When a neutral Y interstitial in Y4AsSe3 (Pm-3m) (32-atom cell, from the pure elements) is calculated with PET-OMat-S (machine-learned potential), the E_f is 5.61 eV.